First-principles data

We ran r2SCAN+rVV10 on a Pca2_1 HfO₂ (101) slab in vacuum (6 cation layers) (polar axis c, bare) (remark: not checked against measurements; it may have no barrier to the lower form; only metastable) and found that its ECN of cation layer 1 from the P+ surface is 4.6, its ECN of cation layer 2 from the P+ surface is 6.6, its ECN of cation layer 3 from the P+ surface is 6.6, its ECN of cation layer 4 from the P+ surface is 6.8, its ECN of cation layer 5 from the P+ surface is 6.2 and its ECN of cation layer 6 from the P+ surface is 4.9.
We ran PBEsol on r2SCAN+rVV10 geometries on a Pca2_1 ZrO₂ (100) slab in vacuum (6 cation layers) (polar axis c, 1×2 cell, bare, doped with 1 Ge for Zr per 51 Å² cell, dopants in the outermost cation layer) (remark: the same calculation in r2SCAN+rVV10 missed its lab check; includes the doped film's leaving its phase with the dopants in the middle) and found that its segregation energy from the film's middle (negative if favorable) is -0.175 eV per Ge.
When Fe on Si's site in Si2N2O in Cmc21 (charge 0, spin 2, about C1 symmetry, nucleus: N with 2 Si at 1.73 Å and 1 Fe at 1.81 Å, 1.81 Å from the atom with the most spin) is calculated with DD-PBE0 on HSE06 geometries (remark: the sign means little, as η is near 1), the ¹⁴N nuclear quadrupole coupling constant is 2.42 MHz.
When the reaction Si-C + H2O → Si-OH + H-C of one molecule with one Si-C bond in H-free amorphous silicon oxycarbide with 9 at.% C (Si₄₂C₁₀O₆₄ model) (at one 1.98 Å bond picked for a low product, with the attacked Si bonded to 3 O and 1 C, and the leaving C to 4 Si at angles of 108°, 108° and 120° to the bond) is calculated with r2SCAN+rVV10 (remark: this method missed its lab check on reaction energies; the glass is a bond-switching model), the overall reaction energy from the free gas molecule and guest-free glass to the product (negative if downhill) is -2.11 eV.
When gaseous Al(O2CH)3 (name: tris(formato)aluminium) is calculated with PBE0-D3(BJ)//ωB97X-D3(BJ) (remark: not checked against measurements; the ion is at best metastable), the adiabatic electron affinity (anion optimises to a rearranged structure) is 0.00 eV and the vertical detachment energy of the isomerized anion is 2.60 eV.
We ran scalar-relativistic r2SCAN on the scandium–arsenic neutral-atom pair in isolation (lowest electronic state found) and found that its energy of the next electron configuration found above the lowest at 0.45 Å separation is 0.19 eV, its energy of the next electron configuration found above the lowest at 0.5 Å separation is 0.02 eV, its energy of the next electron configuration found above the lowest at 0.6 Å separation is 0.02 eV, its energy of the next electron configuration found above the lowest at 0.7 Å separation is 0.02 eV, its energy of the next electron configuration found above the lowest at 0.8 Å separation is 0.96 eV and its energy of the next electron configuration found above the lowest at 0.9 Å separation is 0.85 eV.
We ran r2SCAN+rVV10 on GeH₂ adsorbed on silanol-terminated α-cristobalite SiO₂(101), 4.9 single (non-geminal) silanols per nm² (coverage 0.61 per nm², intact) (remark: at best metastable, as a reacted form is lower in r2SCAN+rVV10) and found that its minimum Ge-O distance between adsorbate Ge and surface O is 2.15 angstrom and its largest change in Ge-H bond length on adsorption is -0.020 angstrom.
When an O atom (bonded to 2 In and 2 Ga; 3.43 Å from the defect) at interstitial H (charge +1; as a hydroxyl; nearest metals In at 2.6 Å, Ga at 2.8 Å, In at 2.8 Å, Ga at 3.0 Å and Ga at 3.0 Å) in amorphous In-Ga oxide (In:Ga = 1:1) is calculated with r2SCAN (remark: not checked against measurements; a learned potential made the glass; without the cell's charged background, about 0.2 eV higher per unit of positive charge; with the core hole its sign may differ), the initial-state chemical shift of the O 1s binding energy from its mean in the defect-free film is 0.41 eV and the O 1s binding energy shift in the initial-state approximation, relative to the same atom without the defect is 0.60 eV.